ZrFe4Si2 (space group P42/mnm) by DFT (LDA) -> density of states within about 0.4 eV of the Fermi level 0.940 states/eV per atom, spin polarisation near the Fermi level 0.46 %, largest spin moment on one atom 0.987 μB